DFT results

Calculations on In₂AlAs₂Sb in No. 44 with DFT (PBEsol) yield a lattice constant a of 4.304 Å, a lattice constant b of 4.335 Å, a lattice constant c of 18.29 Å, a density of 5.140 g/cm³, a mean distance to the nearest neighbour of 2.600 Å and a shortest distance from Sb to its first shell of neighbours of 2.651 Å.
With DFT (PBE), we obtain for SrPbNb₂O₆ in No. 123 (-2% uniaxial strain along [001]) a lattice constant a of 4.087 Å, a lattice constant c of 8.004 Å, a density of 7.161 g/cm³, a mean distance to the nearest neighbour of 2.187 Å, a shortest distance from O to its first shell of neighbours of 1.986 Å and a longest distance from O to its first shell of neighbours of 2.044 Å.
Calculations on PdNiGeSi in No. 99 (+1.6% biaxial strain in the (100) plane, other dimensions held) with DFT (PBEsol) yield a calculated band gap of 0.00 eV.
Calculations on Fe₂IrPd in No. 123 (-1.6% biaxial strain in the (001) plane) with PET-OMat-S (machine-learned potential) yield an energy relative to the unstrained cell of 4.463 meV/atom and a mean in-plane stress, positive in tension of -3.487 GPa.
Calculations on GeSiO4 in Cmmm (on the lattice of SnSiO4) with DFT (PBE) (remark: doubtful) yield a static permittivity of 35.6.
Calculations on Na₂NF in No. 187 (at 5 GPa) with MS2 yield a density of states within about 0.2 eV of the Fermi level of 0.256 states/eV per atom.
With DFT-LDA, we obtain for WNbSe₂Te₂ in No. 156 (remark: doubtful) a density of states within about 0.4 eV of the Fermi level of 0.489 states/eV per atom.
Calculations on TiSiO₄ (titanium orthosilicate) in No. 69 with DFT (PBEsol) (remark: doubtful) yield a mean electron mass of 1.31 m_e.
With MACE-MPA-0 (machine-learned potential), we obtain for C₂Ge₅Si₅ in No. 6 an energy of formation of 0.31 eV/atom.
With DFT (PBE), we obtain for TiNb3Al2C2 in P-3m1 (+1% biaxial strain in the (0001) plane) a strain normal to the (0001) plane of -0.729 %.
With DFT (PBE), we obtain for Sr₂TiVO₆ in No. 123 a net moment of 0.08 μB/atom.
With DFT (PBEsol), we obtain for GaAl₂AsSb₂ in No. 44 (remark: without LO-TO splitting) a top optical phonon of 346 cm-1.